Computed values

* MnInAsO6 in P312, No. 149, temperature: 300, mass of: In, mass: 45.0: Boltzmann equation in r2SCAN+U, with In's mass set to 45 (remark: without scattering by spins) mean lattice thermal conductivity at 300 K by the Boltzmann equation in r2SCAN+U, with one element's mass changed 22.51 W/(m K), lattice thermal conductivity in its best direction at 300 K by the Boltzmann equation in r2SCAN+U, with one element's mass changed 25.81 W/(m K), lattice thermal conductivity in its worst direction at 300 K by the Boltzmann equation in r2SCAN+U, with one element's mass changed 15.90 W/(m K), ratio of the best direction's lattice thermal conductivity to the worst's at 300 K by the Boltzmann equation in r2SCAN+U, with one element's mass changed 1.62, mean lattice thermal conductivity with one isotope of each element at 300 K by the Boltzmann equation in r2SCAN+U, with one element's mass changed 22.54 W/(m K), lattice thermal conductivity along a at 300 K by the Boltzmann equation in r2SCAN+U, with one element's mass changed 25.81 W/(m K)
* BeGeAs2 in I-42d: r2SCAN density 4.86 g/cm³, energy above competing phases -66 meV/atom, cohesive energy 3.60 eV/atom